Computed values

With r2SCAN, we obtain for Cs2 F12 Mg1 Zn3 (R-3m) a V/N of 15 Å3/atom. With r2SCAN, we obtain for MgSnP2O7 (P-1) a V/N of 12 Å3/atom. With r2SCAN, we obtain for Ni3 Si7 Sr3 (Amm2) a V/N of 18 Å3/atom. Calculations on C11H14ClNO3S (P-1) with r2SCAN+rVV10 yield a V/N of 10 Å3/atom. With r2SCAN+U+rVV10, we obtain for (H3O)FeMo2O8·2H2O (P1) a V/N of 10 Å3/atom. With r2SCAN+U, we obtain for Mg1 O8 Sc2 V2 (C2) a V/N of 13 Å3/atom. Calculations on C30H30Er2N2O16 (P-1) with r2SCAN+rVV10 yield a V/N of 10 Å3/atom. Calculations on LaMn2Si (R3m) with r2SCAN yield a V/N of 21 Å3/atom. Calculations on Cu4 Si2 Ti3 (P-62m) with r2SCAN yield a V/N of 14 Å3/atom. With r2SCAN, we obtain for Ba3 Ca5 Sr4 (P-1) a V/N of 54 Å3/atom. Calculations on Ba1 Bi2 Pt2 (I4/mmm) with r2SCAN+rVV10 yield a V/N of 26 Å3/atom. With r2SCAN+rVV10, we obtain for K2 Pu1 Sb1 Te4 (P2/m) a V/N of 36 Å3/atom. Calculations on Au8 Cu1 In2 (Immm) with r2SCAN yield a V/N of 18 Å3/atom. Calculations on CrNi5Rh2 (I4/mmm) with r2SCAN yield a V/N of 12 Å3/atom. Calculations on Rb3 S6 Sc1 U2 (C2/m) with r2SCAN+rVV10 yield a V/N of 27 Å3/atom. With r2SCAN+rVV10, we obtain for Cl6 Ru1 Zn1 (C2/m) a V/N of 23 Å3/atom.